Computed values

- trigonal ScLaRb2S4 in P-3m1, trigonal, keeping the Rb2YScS4 lattice: DFT (PBEsol) total (electronic + ionic) dielectric constant 13.6
- tetragonal In4AsSb3 in P-4m2, tetragonal: PBEsol+D3(BJ) calculated band gap 0.00 eV
- orthorhombic In3AlMn2 in Fmmm, orthorhombic: AM05 average DOS within approximately ±0.4 eV of the Fermi level 0.724 states/eV per atom, spin polarization P close to the Fermi level -29.29 %, maximum spin magnetic moment on a single atom 2.473 μB
- monoclinic Ag6Si in C2/m, monoclinic: DFT (r2SCAN) average DOS within approximately ±0.2 eV of the Fermi level 0.242 states/eV per atom
- ZnCrF6 in R-3, -2.4% uniaxial strain along [0001]: mBJ maximum spin magnetic moment on a single atom 1.600 μB
- FePtNi in I4mm, +2.4% biaxial strain in the (110) plane, other dimensions held: DFT (r2SCAN) average DOS within approximately ±0.2 eV of the Fermi level 0.740 states/eV per atom, mean carrier speed at the Fermi energy 4.346 10⁵ m/s, spin polarization P close to the Fermi level -57.30 %, maximum spin magnetic moment on a single atom 3.273 μB, E_strain 19.88 meV atom⁻¹, average in-plane stress (tensile positive) 9.664 GPa
- FeTaO4 in I-4m2: DFT (PBEsol) total magnetic moment per atom 0.00 μB per atom
- trigonal Ge2NiF6 in P-3, trigonal: rVV10 total magnetic moment per atom 0.22 μB per atom